PBEsol predicts that rhombohedral potassium lanthanum sulfide KLaS₂ (R3̄m) (at 3 gigapascals) has a lowest zone-center optical phonon frequency (negative if imaginary) of 113.7 cm-1, an average κL at room temperature of 5.780 W/(m·K), a κ_lat ⊥ c at room temperature of 6.791 W/(m·K), a κph ∥ c at room temperature of 3.758 W/(m·K) and an average κL at room temperature (isotopically pure) of 5.815 W/(m·K).